formula	symmetry	case	method	remark	result	observed
Al2In2PAs2Sb	Cmmm	-	DFT-PBE	doubtful: it includes the strain energy of another functional's geometry	In4PAs2Sb–Al4PAs2Sb mixing energy (Cmmm endmembers as reference) 68.86 meV/atom	-
TiCrO4	Cmmm	-	PET-OMat-S (machine-learned potential)	-	volume per atom 10.4 Å³/atom	-
BN	P-6m2	sheet, 3-layer slab	optB86b-vdW	-	CBM depth below vacuum 1.53 eV	BN (cubic, F-43m): electron affinity = -0.3 eV
PbSnSTe	R3m	-	SCAN	doubtful: it includes the strain energy of another functional's geometry	enthalpy of formation -0.38 eV/atom	-
(001)-oriented ZnWO4 surface	P2/c	slab thickness = 9.8 Å	DFT-PBE	doubtful: it includes the strain energy of another functional's geometry	surface energy γ 0.85 J/m2	-
SnSi5Ge6	Pm	neutral vacancy on the silicon sublattice (site 2 of 5), 24-atom cell, μi = μi(pure element)	SCAN	doubtful	defect formation enthalpy ΔHf 2.54 eV	-
Al3NPAs	P3m1	-	DFT-r2SCAN	-	enthalpy of formation -0.64 eV/atom	-
ZnCd2Se2Te	P3m1	bismuth at the selenium position (next to 4 Cd), 25% Bi substitution	WC	-	calculated E_gap (HOMO-LUMO) 0.000 eV	-
HfZrTi2O8	P2	-	DFT-PBE	-	enthalpy of formation -3.27 eV/atom	-
HfRu	-	(110) film, ≈9 Å thick, Hf → Zr substitution at the outermost Hf sites	MS2	-	mean density of states in a window of roughly ±0.2 eV centred on EF 0.691 states/eV per atom	-
CaCuP	P6_3/mmc	-	rSCAN	doubtful	mean density of states in a window of roughly ±0.4 eV centred on EF 0.081 states/eV per atom	-
(111)-oriented antifluorite K2PtBr6 surface	-	slab thickness = 18.3 Å	DFT-PBE	-	surface energy γ 0.05 J/m2	-